DFT results

surface reaction MoOCl$_4$_ads → MoOCl$_3$_ads + Cl_ads on Mo(321) with 10.8 × 10¹⁴ cm⁻² of preadsorbed H, 1.11 nm² surface supercell | rev-vdW-DF2 | length of the breaking Mo-Cl bond in the transition state 2.96 Å | transition-state imaginary-mode wavenumber with immobile slab atoms, sign dropped 59 cm⁻¹ | net adsorbate charge at the transition state from Bader analysis -2.04 e | ZPE difference between transition state and initial state -0.01 eV